DFT results

At the PBEsol level, NiCo2Pt in P4/mmm (remark: without LO-TO splitting) shows a highest optical phonon frequency at Γ of 250 cm-1.